Calculated properties

β-Si3N4(0001) termination carrying 6.0 NH2 + 6.0 NH per nm², Ni atom (in C3NiO3; bonded to 3 C, and to N of the surface) of the adsorbed product of the step Ni(CO)4 → Ni(CO)3* + CO, at a coverage of 0.67/nm²
functional: PBEsol ΔSCF on r2SCAN+rVV10 geometries
remark: its lab check passed, but had no case like this; its calibration, in a metal, may not carry over; the product may have lower forms; less sure for a transition metal in a compound
Ni 2p3/2 binding energy (referenced to the vacuum level of the adsorbate-free surface, calibrated to one measured line): 858.68 eV

bare bixbyite-type Y2O3(111), ligand transfer O* + COF2 → O-COF* + F*, which hands F to a top Y atom (originally bonded to 5 O), simulation cell with a 1.94 nm² cross-section parallel to the surface
functional: transition-state theory on ωB97M-V//r2SCAN+rVV10
remark: not checked against measurements; a higher saddle may lie on the way; the saddle covers only a later part of the step
log10 of the unimolecular rate constant in s⁻¹ at 150 °C, adsorbed state to transition state: 3.7
log10 of the unimolecular rate constant in s⁻¹ at 250 °C, adsorbed state to transition state: 5.6
log10 of the unimolecular rate constant in s⁻¹ at 350 °C, adsorbed state to transition state: 6.9

Si(OSiH3)F2–OSiH3 + H2O (aqueous Si–O cleavage, SiO2 cluster model), pure water, 4 explicit water molecules added, via the associative pathway
functional: r2SCAN-D4/SMD//B3LYP-D4
remark: this method missed its lab check
ΔG(INT3, adduct) vs. separated reactants at 25 °C: 38.9 kJ/mol
ΔG‡ of TS4 (Si–O bond scission) measured from the separated reactants at 25 °C: 41.5 kJ/mol
relative Gibbs energy of the post-reaction complex (25 °C, separated reactants as zero): 24.7 kJ/mol

amorphous In-Ga-O with In:Ga = 2:1, H atom (neighbours In at 1.75 Å (which has 6 O); nearest O at 2.49 and 2.55 Å) at interstitial H (charge -1; as H on metal; nearest metals In at 1.7 Å, Ga at 2.6 Å, In at 2.8 Å, In at 3.0 Å and In at 3.4 Å)
functional: LAK on r2SCAN geometries
remark: such values missed their lab check, which had only other elements; a learned potential made the glass; usually not the lowest form at this charge; includes a lasting rearrangement of the glass
²H C_Q: 0.062 MHz
electric-field-gradient (EFG) asymmetry η: 0.07

Si-I, defect pair of S on a lattice site and an interstitial F atom (S_Si–F_i), charge 0, spin 1/2, about Cs symmetry, nucleus: Si with 4 Si at 2.36 to 2.37 Å, 5.88 Å from the atom with the most spin, mean of 2 alike
functional: HSE06 hybrid DFT
remark: probably depends on the cell's size; sensitive to the k-mesh
N↑ − N↓ in the atom's Voronoi cell: 0.007 electrons
s-orbital spin population in the atom's PAW sphere: 0.002 electrons
p contribution to the site's PAW-sphere spin magnetisation: 0.001 electrons

α-AlF3(01-12) at its sixfold-coordinated site, ligand transfer F* + NbCl5 → Cl* + NbFCl4, which hands Cl to a top Al atom (originally bonded to 6 F), simulation cell with a 1.92 nm² cross-section parallel to the surface
functional: r2SCAN+rVV10
remark: not checked against measurements
E(most strongly bound state found) − E(separated reactants): -2.08 eV
ΔEr from the lowest-energy bound state found to the separated products: 2.19 eV

monoclinic ZrO2 (space group P21/c), Ga on Zr's site, charge 0, spin 1/2, about C1 symmetry, nucleus: O with 1 Ga at 1.91 Å and 2 Zr at 2.03 to 2.15 Å, 2.74 Å from the atom with the most spin
functional: DD-PBE0 on HSE06 geometries
remark: a lower, rearranged state exists
isotropic ¹⁷O hyperfine constant A_iso: -3.57 MHz
anisotropic ¹⁷O hyperfine coupling constant b (A∥ = a + 2b): -4.06 MHz
eQV_zz/h at the ¹⁷O nucleus: -2.30 MHz
N↑ − N↓ in the atom's Voronoi cell: 0.021 electrons

a-In–Ga–Zn–O with cation ratio In:Ga:Zn = 2:1:2, O atom (of a hydroxyl; neighbours Zn at 2.03 Å (which has 5 O), Zn at 2.20 Å (4 O), In at 2.28 Å (5 O); H at 0.968 Å; 0.97 Å from the defect) at interstitial H (charge +1; as a hydroxyl; nearest metals Zn at 2.5 Å, Zn at 2.6 Å, In at 2.8 Å, In at 2.8 Å and In at 3.2 Å)
functional: HSE06 on r2SCAN geometries
remark: such values missed their lab check; a learned potential made the glass; includes a lasting rearrangement of the glass
¹⁷O C_Q: -5.96 MHz
electric-field-gradient (EFG) asymmetry η: 0.55

sapphire (Al2O3), interstitial Ta atom (Ta_i), charge +2, spin 1/2, about Ci symmetry, nucleus: Al with 6 O at 1.80 to 2.01 Å, 2.9 Å from the atom with the most spin, mean of 2 alike
functional: PBEsol on HSE06 geometries
remark: this charge is never the stable one
N↑ − N↓ in the atom's Voronoi cell: 0.008 electrons

non-crystalline Hf0.5Zr0.5O2 layer over a non-crystalline SiO2 underlayer, O atom (bonded to 2 Hf at 2.05 to 2.21 Å and 2 Zr at 2.14 to 2.83 Å; 4.9 Å from the defect's centre; 2.8 Å into the amorphous Hf0.5Zr0.5O2 from the interface) at an O vacancy (charge +2; 5.6 Å into the amorphous Hf0.5Zr0.5O2 from the interface) in a stack
functional: r2SCAN ΔSCF on HSE06 geometries
remark: atoms' shifts narrowly missed their lab check; one small model of the interface; includes a wider rearrangement of the stack
O 1s core-electron binding energy shift (ΔCEBE), zeroed at the interior average of the amorphous Hf0.5Zr0.5O2 film without the defect: 0.09 eV

SiC (space group F-43m), in uniaxial strain normal to (111), lateral lattice held
functional: r2SCAN meta-GGA
P-wave modulus M at small strain: 578 GPa

diamond-cubic Ge (space group Fd-3m, no. 227), defect pair of Al on a lattice site and N on a lattice site (Al_Ge–N_Ge), total spin moment of 0 μB in the 0 charge state and 1 μB in the -1 charge state
functional: HSE06 hybrid DFT
remark: one charge is never the lowest (negative U); from an extrapolated curve; such values missed their lab check
E(q = -1, Req of q = 0) − E(q = -1, Req of q = -1): 0.27 eV
Huang–Rhys factor for lattice relaxation after the charge-state change 0 → -1, evaluated in charge state -1: 24

wurtzite AlN (space group P63mc), Hf on Al's site next to Li on Al's site, charge 0, spin 1/2, about C1 symmetry, nucleus: Hf with 5 N at 1.97 to 2.81 Å, part of the defect, 4.45 Å from the atom with the most spin
functional: PBEsol on HSE06 geometries
N↑ − N↓ in the atom's Voronoi cell: 0.003 electrons

the reaction CH3OH* → CH2OH* + H* on Ir(111) precovered with 2.5 Me-amd per nm², 1.61 nm² cell, Me-amd: N,N'-dimethylacetamidinate
functional: r2SCAN+rVV10//rev-vdW-DF2
remark: not checked against measurements
reaction energy at infinite separation of the adsorbed species: -0.26 eV

the reaction SiH2I2* → SiH2I* + I* on Co/Si-terminated CoSi(100) precovered with 3.4 CH2CHCH2 per nm², 1.17 nm² cell
functional: optB88-vdW//rev-vdW-DF2
remark: the same calculation in rev-vdW-DF2 missed its lab check on clean surfaces' barriers; the layer rearranges into a higher form than its reference, and a lower one may exist; the barrier may be too high, as the path starts above the reactants' lowest state
activation barrier for the back reaction starting from separately adsorbed products: 1.53 eV

GaAs (space group F-43m, no. 216), nickel interstitial at the Ga-core 90-degree Shockley partial, Burgers vector 1/6⟨112⟩, line along ⟨110⟩, glide plane (111), core structure: glide set, with the double-period reconstruction, one defect per 16.0 Å of line
functional: r2SCAN meta-GGA
remark: this method missed its lab check in Si
defect–dislocation interaction energy at defect charge q = 0, with attraction counted as positive: 0.63 eV

intermediate of the gas-phase ligand exchange Rh(acac)(cod) + AlI3 → Rh(cod)I + Al(acac)I2, singlet, with both the old and the new bonds; acac: acetylacetonate, cod: 1,5-cyclooctadiene
functional: PW6B95-D3(BJ)//ωB97X-D3(BJ)
remark: not checked against measurements
enthalpy relative to the separated reactants at 298 K: -151.7 kJ/mol

CoCp(CO)2 adsorbed on GaN(0001), with NH2 on three in four of the top Ga atoms and NH3 on the rest, coverage 0.95 per nm², intact
functional: HSE06-D3//r2SCAN+rVV10
remark: not checked against measurements; the slab has an unscreened polarization field
ΔE_ads (negative means binding): -0.61 eV

intermediate minimum on the potential energy surface for the gas-phase ligand exchange InF3 + SnCl4 → InClF2 + SnCl3F, S = 0, new bonds formed and old bonds not yet broken
functional: ωB97X-D3(BJ)
Sn-F bond distance (bond that forms during the reaction): 2.14 Å
MBO(Sn–F) for the bond formed during the reaction: 0.39

gaseous AuMe3, name: trimethylgold
functional: binary-encounter-Bethe (BEB) theory on G0W0 levels//ωB97X-D3(BJ)
remark: not checked against measurements
total electron impact ionisation cross-section at 10 eV: 0.277 Å²
total electron impact ionisation cross-section at 12 eV: 0.912 Å²
total electron impact ionisation cross-section at 15 eV: 2.85 Å²
total electron impact ionisation cross-section at 20 eV: 6.79 Å²
total electron impact ionisation cross-section at 30 eV: 12.1 Å²
total electron impact ionisation cross-section at 50 eV: 16.2 Å²

As-doped CdTe (F-43m, 2.3×10²⁰ cm⁻³, 1.56% of Te sites substituted), ordered neutral dopants, r2SCAN+rVV10 lattice parameters of the pristine host, spin-orbit coupling neglected
functional: TASK on r2SCAN geometries
remark: the same calculation in HSE06 missed its lab check
absorption-edge blueshift of the pristine host in the rigid-band approximation (RBA) at equivalent hole doping: 0.161 eV
optical effective mass of the undoped host at the same hole concentration in the rigid-band approximation: 0.604 mₑ
unscreened plasmon energy of the undoped host at matched hole density in the rigid-band approximation (RBA): 0.718 eV

ferroelectric orthorhombic HfO2, defect pair of a N-for-O substitution and a Ta-for-Hf substitution (N_O–Ta_Hf), energetically preferred configuration in each charge state
functional: r2SCAN meta-GGA
remark: the supercell may bias an open shell's anisotropy; not checked against measurements
biaxial strain coefficient of the formation energy ((001) plane, tensile strain positive) in charge state -1, Fermi energy at the valence-band maximum: -14 meV/%
dE_f/dε (uniaxial stress ∥ [100], tensile ε > 0, q = -1, EF = E_VBM): 26 meV/%

MgO (space group Fm-3m, no. 225), defect pair of a B-for-Mg substitution and an O monovacancy (B_Mg–V_O), charge 0, spin 1/2, about Cs symmetry, nucleus: O with 6 Mg at 2.09 to 2.18 Å, 4.55 Å from the atom with the most spin, mean of 2 alike
functional: r2SCAN on HSE06 geometries
eQV_zz/h at the ¹⁷O nucleus: -0.54 MHz
N↑ − N↓ in the atom's Voronoi cell: 0.012 electrons

amorphous Ga-Zn-O with Ga:Zn = 5:1, Ga atom (bonded to 4 O; 2.89 Å from the defect) at interstitial H (charge -1; as a hydroxyl; nearest metals Ga at 2.4 Å, Ga at 2.5 Å, Ga at 2.5 Å, Ga at 2.7 Å and Ga at 2.9 Å)
functional: r2SCAN meta-GGA
remark: not checked against measurements; a learned potential made the glass; metals trap two of the electrons; includes a lasting rearrangement of the glass; without the cell's charged background, about 0.2 eV higher per unit of positive charge; with the core hole its sign may differ
initial-state Ga 1s core-level shift (CLS) from the mean Ga binding energy in the defect-free film: 0.15 eV
initial-state chemical shift of the Ga 1s XPS binding energy from the same atom's defect-free value: 0.12 eV

Au (space group Fm-3m, no. 225), unsupported 0.71-nm-thick nanosheet with (111) faces, made, slab of 3 atomic layers, ordered H adlayer (6.8 atoms/nm²) on the top surface
functional: RPBE on rescaled r2SCAN geometries
remark: not checked against measurements
E_ads per H atom (vs. ½ H2, negative = exothermic, ZPE excluded): 0.30 eV

polar orthorhombic (Pca21) ZrO2 with In on 6.25% of the cation sites and compensating vacancies on 1.56% of the O sites, clamped to the polar phase's (111) plane at -2% biaxial strain, in its own lowest orientation, one quasi-random Zr30In2O63 cell
functional: r2SCAN meta-GGA
remark: not checked against measurements
theoretical E_gap (counting any defect levels): 3.90 eV

(101) surface of α-cristobalite SiO2 with a single-silanol density of 4.9 nm⁻², C atom (in C10H10O3Y; bonded to H, O and 2 C; one of 2 alike) of the adsorbed product of the step O-Y(C5H5)2* + O3 → O-Y(C5H5)(C5H5O3)* (earlier: YCp3 binds at O-H and loses Cp as CpH), at a coverage of 0.61/nm²
functional: HSE06 ΔSCF on r2SCAN+rVV10 geometries
remark: not checked against measurements; the product may have lower forms
core-level C 1s binding-energy shift (relative to C bonded to H, 2 C and Y in gaseous YCp3): 2.14 eV

single Mn adatom at a close-packed step of V(110)
functional: r2SCAN+rVV10
remark: this method missed its lab check on barriers; functionals disagree on its spin
activation energy for adatom hopping along the foot of the step: 0.193 eV
saddle-point energy for hopping down the step relative to the terrace-diffusion saddle point: 1.067 eV
step-edge (Ehrlich–Schwoebel) barrier for interlayer exchange, descent saddle minus terrace saddle: 0.517 eV

HCOOH(a) → HCO(a) + OH(a) on oxygen-precovered ruthenium (0001) at 5.9 O nm⁻², 1.02 nm² of surface per periodic cell
functional: RPBE//rev-vdW-DF2
remark: the barrier may be too high, as the path starts above the reactants' lowest state
barrier height from the adsorbed reactant to the transition state: 1.16 eV
activation barrier for the back reaction starting from separately adsorbed products: 0.67 eV
TS energy shift, covered minus clean surface, gas-referenced: 0.52 eV

Ni2Al3 (space group P-3m1, no. 164), nitrogen trapped by the aluminum vacancy, N at V_Al, lowest-energy of the inequivalent Al sites, CN = 4 Al, one Ni shifted from its own sublattice to an Al site, E_f of V_Al included, μ_N from NH3 releasing H2, μ_Al from pure Al
functional: RPBE on rescaled r2SCAN geometries
remark: not checked against measurements
solution energy E_sol excluding zero-point energy: 3.80 eV
solution energy with zero-point vibrational energy (ZPVE) evaluated at the r2SCAN level: 3.39 eV

aqueous cleavage of the Si-H bond of Si-H at a corner of a ten-atom cage cut from silicon and capped with H, as on a (111) face (a cluster model of silicon) by acid hydrolysis with H3O⁺, direct mechanism with no adduct intermediate, 3 additional explicit waters, etchant concentration 1 mol/L
functional: PBE0-D3(BJ)/SMD//B3LYP-D4
remark: this method missed its lab check; probably too high, as the hydronium must stay beside the bond
Gibbs free energy of association of the separated reactants into the reactant complex at 25 °C: 28.5 kJ/mol
activation free energy ΔG‡ for Si–H scission with Si–O bond formation and 2 H transfers at 25 °C (referenced to infinitely separated reactants): 174.2 kJ/mol
relative Gibbs energy of the post-reaction complex (25 °C, separated reactants as zero): 2.0 kJ/mol

Ruddlesden-Popper phase Ba4Ti3O10, (001) film, 0% biaxial strain, Fmm2, axes of the ideal Ruddlesden-Popper cell with a ≤ b
functional: DFT (PBEsol)
remark: not checked against measurements; the cell is polar, so this may be a frozen ferroelectric's response
formal-charge ionic polarization: 15.0 μC cm⁻²